Simulation summary

1. wurtzite AlN (space group P63mc), Pt on Al's site, charge 0, spin 3/2, about C3v symmetry, nucleus: Al with 4 N at 1.87 to 1.89 Å, 3.1 Å from the atom with the most spin, mean of 3 alike: PBEsol on HSE06 geometries (remark: the isotropic part lacks core polarization) isotropic hyperfine parameter a for ²⁷Al 2.05 MHz, ²⁷Al dipolar hyperfine coupling b (A_∥ = a_iso + 2b) 0.54 MHz
2. corundum (Al2O3), C dopant on an Al site neighboring a Mg dopant on an Al site, charge +1, spin 1/2, about C1 symmetry, nucleus: Al with 6 O at 1.86 to 1.96 Å, 1.91 Å from the atom with the most spin: DD-PBE0 on HSE06 geometries (remark: the isotropic part lacks core polarization) isotropic hyperfine parameter a for ²⁷Al -16.4 MHz, ²⁷Al dipolar hyperfine coupling b (A_∥ = a_iso + 2b) 1.14 MHz